Computed values

1. rhombohedral Al2In2As3Sb (R3m), ε_[1-100] = +3%, uniaxial: PET-OMat-S (machine-learned potential) E_strained − E_unstrained 4.999 meV per atom, longitudinal stress in uniaxial tension (+) or compression (−) 1.893 GPa
2. monoclinic ZnSiPSb (Cc), (001) biaxial strain, ε = -1.5%: CHGNet 0.3.0 (machine-learned potential) E_strained − E_unstrained 1.012 meV per atom, average in-plane stress (tensile positive) -0.481 GPa
3. tetragonal ordered Sr1.5Ca0.5Zn (P4/mmm): DFT (r2SCAN) unit-cell parameter a 3.932 Å, c-axis length 13.85 Å, density 3.363 g/cm^3, average nearest-neighbour interatomic distance 3.442 Å
4. cubic Ni2Zr (Fd-3m): mBEEF electronic density of states near the Fermi level (within about 0.2 eV) 0.922 states/eV per atom